Simulation summary

Within hybrid DFT (HSE06), orthorhombic Cs$_{2}$NaLiMn$_{2}$Te$_{4}$ (C222, #21) (remark: not the ground state) is found to have a mean distance from Na to its 4 nearest neighbours of 2.941 Å.